According to HSE06 (partly with r2SCAN force constants) + T-matrix and Boltzmann transport, a Sn atom occupying a C lattice site (SnC) in 3C-silicon carbide (defect conc. 1E20/cm3, q = +2, 2 unpaired e⁻, excl. free-carrier scattering) (remark: the same calculation in r2SCAN missed its lab check on dopants that give free carriers; the defect's scattering is probably a little low; leaves out scattering by the defect's spin or reorientation; may not be converged in the phonon mesh; rough, as its electronic state depends on the k-points) has a κ_L at 200 K of 188 W/(m·K), a κ_L at 400 K of 129 W/(m·K) and a κ_L at 600 K of 100 W/(m·K). According to r2SCAN + T-matrix and Boltzmann transport, an Al atom occupying a Zn lattice site (AlZn) in zinc selenide (charge state +1, free-carrier scattering neglected, defect concentration 1 × 10²⁰ cm⁻³) (remark: this method missed its lab check on dopants that give free carriers; the defect's scattering is probably a little low) has a κ_L at 200 K of 24.3 W/(m·K), a κ_L at 400 K of 11.7 W/(m·K) and a κ_L at 600 K of 7.40 W/(m·K).